Computed values

| Formula | Symmetry | Theory | Remark | top zone-centre optical mode [cm⁻¹] |
|---|---|---|---|---|
| C2 Fe1 N7 Sr6 | P21212, orthorhombic | r2SCAN | without LO-TO splitting | 2053 |
| warwickite-type MgGaO(BO3) | - | r2SCAN | without LO-TO splitting | 1462 |
| Ge3 Se4 Sr1 | Pm, monoclinic | r²SCAN+rVV10 | without LO-TO splitting | 251 |
| Cr2 O6 Zn1 | C2/m, monoclinic | r²SCAN+U | without LO-TO splitting | 983 |
| Cl6 H2 Pt1 | C2/c, monoclinic | r²SCAN+rVV10 | without LO-TO splitting | 2732 |
| cubic perovskite cesium magnesium fluoride | - | r2SCAN | without LO-TO splitting | 303 |
| RbCuGaF6 | C2 | r2SCAN | without LO-TO splitting | 539 |
| S1 Se5 Sn6 | C2/m, monoclinic | r²SCAN+rVV10 | has imaginary modes; without LO-TO splitting | 160 |
| Ba4 Nb2 O12 Te1 | R3m, rhombohedral | r2SCAN | without LO-TO splitting | 861 |
| CaMg2As2 | P-3m1 | r2SCAN | without LO-TO splitting | 282 |
| Bi1 N1 Ni1 O1 | P4/nmm, tetragonal | r2SCAN | has imaginary modes; without LO-TO splitting | 472 |
| Cu1 Na1 O4 P1 | P212121, orthorhombic | r2SCAN | without LO-TO splitting | 1118 |
| Cs2 I6 O18 Zr1 | R-3, rhombohedral | r2SCAN | without LO-TO splitting | 866 |
| Mg1 Mo1 O6 Sc2 | P1, triclinic | r²SCAN+U | without LO-TO splitting | 678 |
| As1 S2 Sb2 | C2/m, monoclinic | r²SCAN+rVV10 | has imaginary modes; without LO-TO splitting | 328 |
| Cs2 F4 Hg1 | I4/mmm, tetragonal | r2SCAN | without LO-TO splitting | 341 |